Computed values

Compound, Case, Functional, Shortest bond length Zr-O [Å], Longest bond length Zr-O [Å], Bond length Zr-N (to the adsorbate) [Å]
pristine monoclinic ZrO₂(1̄11), "surface Zr atom (bonded to 6 O, and to N of the adsorbate; 1.4 Å below the adsorbate-free surface's top heavy atom; one of 2 alike) beside intact adsorbed N2H4, coverage = 0.75/nm2", r2SCAN+rVV10, 2.06, 2.17, 2.53